Simulation summary

At the LDA level, a sheet of chromium phosphorus tetrasulfide (CrPS₄) in C2/m (layer count 1) shows an electron affinity of 5.1 eV.